DFT results

When Ni2Ge (No. 194) is calculated with DFT-r2SCAN, the average volume per atom is 11.5 Å^3/atom.
When Co5Ir (No. 189) is calculated with DFT-r2SCAN, the average volume per atom is 11.4 Å^3/atom.
We ran r²SCAN+rVV10 on Be2SeS (P-4m2) and found that its average volume per atom is 15.7 Å^3/atom.
We ran DFT-r2SCAN on V5Ge2B (No. 140) and found that its average volume per atom is 12.4 Å^3/atom.